## amorphous ZrF4, top Zr atom (originally bonded to 6 F) carrying 4 hfac (the surface has 4 F fewer), 1.39 nm² cell
r2SCAN+rVV10 results
remark: a state may be metastable; crowded by its periodic images; one site of one small amorphous model
Bader charge of the Zr atom: 2.83 e
combined Bader charge of the ligands: -2.66 e
outward displacement of the Zr atom: 1.57 Å
shortest Zr–surface bond length: 2.13 Å
remaining back-bond count of the Zr atom to the surface: 2